HfO$_4$Zr (P-1, No. 2), Sc-for-Zr substitution ($\mathrm{Sc_{Zr}}$), an ordered alloy
functional: DFT-r2SCAN
distance from the Sc atom to its nearest neighbour, O (charge 0): 2.05 Å
displacement of the Sc atom from the lattice site (charge 0): 0.14 Å

alpha-quartz GeO$_2$, Sc-for-Ge substitution ($\mathrm{Sc_{Ge}}$)
functional: DD-RSH-CAM
distance from the Sc atom to its nearest neighbour, O (charge +3): 1.84 Å
displacement of the Sc atom from the lattice site (charge +3): 1.57 Å
distance from the Sc atom to its nearest neighbour, O (charge 0): 1.89 Å
displacement of the Sc atom from the lattice site (charge 0): 0.36 Å
distance from the Sc atom to its nearest neighbour, O (charge -1): 1.93 Å
displacement of the Sc atom from the lattice site (charge -1): 0.15 Å